With DFT-r2SCAN, we obtain for near-interface C_O plus H in an a-SiO₂/a-InGaZnO₄ stack (1.7 Å into the amorphous InGaZnO4 from interface 1) (remark: one site in one model; includes a wider rearrangement of the stack; an unsure charge correction; not checked against measurements) a binding energy (positive if bound) relative to a free H atom (charge +5 before and after) of 4.13 eV.

Calculations on near-interface N_O plus H in an a-Al₂O₃/a-In₃GaZn₂O₈ stack (6.9 Å into the amorphous In3GaZn2O8 from interface 1) with DFT-r2SCAN (remark: one site in one model; includes a wider rearrangement of the stack; an unsure charge correction; its depth differs with its charge; not checked against measurements) yield a binding energy (positive if bound) relative to a free H atom (charge +5 before and after) of 4.06 eV, a binding energy (positive if bound) relative to a free H atom (Fermi level at the VBM of amorphous In3GaZn2O8) of 4.71 eV and a binding energy (positive if bound) relative to a free H atom (Fermi level at mid-gap of amorphous In3GaZn2O8) of 4.12 eV.

Calculations on near-interface N_O plus H in an a-Al₂O₃/a-InGaZn₄O₇ stack (6.4 Å into the amorphous InGaZn4O7 from interface 1) with DFT-r2SCAN (remark: one site in one model; a nearby site is lower; a lower state of another sort isn't counted; includes a wider rearrangement of the stack; not checked against measurements) yield a binding energy (positive if bound) relative to a free H atom (charge +5 before and after) of 3.77 eV.

Calculations on nitrogen substituting for silicon with added hydrogen close to the interface between Si₃N₄ and Si(001) (4.3 Å into the Si from interface 1) with DFT-HSE06 (remark: one site in one model; the passivant doesn't stay bonded at the defect; not checked against measurements) yield a binding energy (positive if bound) relative to a free H atom (charge 0 before and after) of 3.03 eV, a binding energy (positive if bound) relative to a free H atom (Fermi level at mid-gap of Si) of 2.42 eV and a binding energy (positive if bound) relative to a free H atom (Fermi level at the CBM of Si) of 2.75 eV.

With HISS, we obtain for an N vacancy with added H near the interface of h-BN on monolayer MoS₂ (1.8 Å into the h-BN from interface 1) (remark: one site in one model; includes a wider rearrangement of the stack; not checked against measurements) a binding energy (positive if bound) relative to a free H atom (Fermi level at the VBM of monolayer MoS2) of 3.14 eV and a binding energy (positive if bound) relative to a free H atom (Fermi level at mid-gap of monolayer MoS2) of 2.07 eV.

With DFT-HSE06, we obtain for H-decorated C_Si near the interface of SiO₂ on 4H-SiC(11-20) (0.9 Å into the 4H-SiC from interface 1) (remark: one site in one model; not checked against measurements) a binding energy (positive if bound) relative to a free H atom (charge +1 before and after) of 4.42 eV, a binding energy (positive if bound) relative to a free H atom (charge -1 before and after) of 3.74 eV, a binding energy (positive if bound) relative to a free H atom (Fermi level at the VBM of 4H-SiC) of 4.15 eV, a binding energy (positive if bound) relative to a free H atom (Fermi level at mid-gap of 4H-SiC) of 2.58 eV and a binding energy (positive if bound) relative to a free H atom (Fermi level at the CBM of 4H-SiC) of 3.74 eV.

Calculations on Mg on Ga's site with added H near the interface of Si3N4 on the polar faces of GaN (5.9 Å into the GaN from interface 1, the Ga face, (0001), of GaN against Si3N4) with HISS (remark: one site in one model; not checked against measurements) yield a binding energy (positive if bound) relative to a free H atom (Fermi level at the VBM of GaN) of 4.39 eV, a binding energy (positive if bound) relative to a free H atom (Fermi level at mid-gap of GaN) of 2.37 eV and a binding energy (positive if bound) relative to a free H atom (Fermi level at the CBM of GaN) of 0.34 eV.

With DFT-r2SCAN, we obtain for the oxygen vacancy with added hydrogen near the interface between HfO₂ and (001) silicon (6.5 Å into the amorphous HfO2 from interface 1, the upper (001) face of Si against HfO2) (remark: one site in one model; a lower structure may be missing; the passivant doesn't stay bonded at the defect; its depth differs with its charge; not checked against measurements) a binding energy (positive if bound) relative to a free H atom (charge +2 before and after) of 1.89 eV.

Calculations on C on O's site with added H near the interface of amorphous SiO2 on β-Ga2O3(-201) (3.2 Å into the β-Ga2O3 from interface 1) with DFT-HSE06 (remark: one site in one model; includes a wider rearrangement of the stack; an unsure charge correction; not checked against measurements) yield a binding energy (positive if bound) relative to a free H atom (charge +4 before and after) of 0.64 eV.

With DFT-HSE06, we obtain for an N dangling bond (backed by two Al and one Ga) with added H near the interface of Si3N4 on the polar faces of Al0.25Ga0.75N (1.0 Å into the Al0.25Ga0.75N from interface 2, the N face, (000-1), of Al0.25Ga0.75N against Si3N4) (remark: one site in one model; a lower structure may be missing; not checked against measurements) a binding energy (positive if bound) relative to a free H atom (charge 0 before and after) of 4.83 eV, a binding energy (positive if bound) relative to a free H atom (Fermi level at the VBM of Al0.25Ga0.75N) of 4.83 eV, a binding energy (positive if bound) relative to a free H atom (Fermi level at mid-gap of Al0.25Ga0.75N) of 4.41 eV and a binding energy (positive if bound) relative to a free H atom (Fermi level at the CBM of Al0.25Ga0.75N) of 2.55 eV.

Calculations on an H-decorated regular Ge-Ge bond near the Ge(001)/nitrided GeO₂ interface (1.1 Å into the Ge from interface 2) with DFT-r2SCAN (remark: one site in one model; the passivant doesn't stay bonded at the defect; the defect moves or rebonds away from this site; not checked against measurements) yield a binding energy (positive if bound) relative to a free H atom (charge 0 before and after) of 1.99 eV.